[LDA] MgTiAu2Si2 (magnesium titanium gold silicide) [P-6m2], lattice fixed to that of MgScAu2Si2: net magnetic moment μ = 0.02 μB per atom
[GGA-PBEsol] CuAlF5 [Immm]: net magnetic moment μ = 0.14 μB per atom
[N12] InNiF6 (indium nickel fluoride) [R-3], [0001] axis strained uniaxially by +1.5%: net magnetic moment μ = 0.12 μB per atom
[GGA-PBEsol] Ba2RuZnO6 (barium ruthenium zinc oxide) [Fm-3m], [111] axis strained uniaxially by -2% (remark: not the ground state): net magnetic moment μ = 0.20 μB per atom
[HSE] YMn2Sn2 intermetallic [I4/mmm], lattice fixed to that of YMn2Ge2: net magnetic moment μ = 1.56 μB per atom
[r²SCAN] NbMnGa intermetallic [I4mm] (remark: doubtful: it relaxed to a cell whose proportions differ from the given one's by over 8%): net magnetic moment μ = 0.50 μB per atom
[r2SCAN+SOC] ScTiInAl [I4/mmm]: net magnetic moment μ = 0.45 μB per atom
[HSE] L12 Mn3Ge [Pm-3m], +2.4% uniaxial strain along [001]: net magnetic moment μ = 3.22 μB per atom; vs expt.: unstrained Mn3Ge (D0_22, I4/mmm): saturation moment per atom = 0.23 μB (298 K, composition Mn3.4Ge)
[HSE] CaFe2Si2 (calcium iron silicide) [I4/mmm]: net magnetic moment μ = 1.11 μB per atom
[r²SCAN] Cr2CoAl3 [P4/mmm] (remark: not the ground state): net magnetic moment μ = 1.06 μB per atom
[HSE] ScPtCoIn intermetallic [F-43m]: net magnetic moment μ = 0.33 μB per atom
[r2SCAN+rVV10] HgNi [Pm-3m], on the lattice of AuNi: net magnetic moment μ = 0.00 μB per atom